Crystal  Symmetry  Method  Result
CrMn4Co10Ge5  R-3m  DFT (r2SCAN)  mean Bader basin volume V_Bader of Cr 9.6 Å³; mean Bader basin volume V_Bader of Mn 10.0 Å³; mean Bader basin volume V_Bader of Co 11.4 Å³; mean Bader basin volume V_Bader of Ge 13.2 Å³
Sc4C2P  Cmcm  DFT (r2SCAN)  mean Bader basin volume V_Bader of Sc 11.0 Å³; mean Bader basin volume V_Bader of C 18.6 Å³; mean Bader basin volume V_Bader of P 28.0 Å³
Cu2As2O7  C2/m  r2SCAN+U  mean Bader basin volume V_Bader of Cu 10.3 Å³; mean Bader basin volume V_Bader of As 7.3 Å³; mean Bader basin volume V_Bader of O 14.2 Å³
NbCuGaAl  Pmmm  DFT (r2SCAN)  mean Bader basin volume V_Bader of Nb 16.6 Å³; mean Bader basin volume V_Bader of Cu 14.9 Å³; mean Bader basin volume V_Bader of Ga 16.4 Å³; mean Bader basin volume V_Bader of Al 10.8 Å³
Ca2BiGaO6  P21/c  DFT (r2SCAN)  mean Bader basin volume V_Bader of Ca 11.5 Å³; mean Bader basin volume V_Bader of Bi 12.2 Å³; mean Bader basin volume V_Bader of Ga 7.0 Å³; mean Bader basin volume V_Bader of O 13.2 Å³
Ra2PbTeO6  Fm-3m  DFT (r2SCAN)  mean Bader basin volume V_Bader of Ra 27.2 Å³; mean Bader basin volume V_Bader of Pb 18.6 Å³; mean Bader basin volume V_Bader of Te 8.6 Å³; mean Bader basin volume V_Bader of O 14.4 Å³
CsNa2Cl3·2H2O  C2/c  DFT (r2SCAN)  mean Bader basin volume V_Bader of Cs 37.0 Å³; mean Bader basin volume V_Bader of Na 9.0 Å³; mean Bader basin volume V_Bader of O 19.9 Å³; mean Bader basin volume V_Bader of H 2.2 Å³; mean Bader basin volume V_Bader of Cl 35.2 Å³
Hf6CrTe2  P-62m  DFT (r2SCAN)  mean Bader basin volume V_Bader of Hf 18.2 Å³; mean Bader basin volume V_Bader of Cr 20.0 Å³; mean Bader basin volume V_Bader of Te 29.1 Å³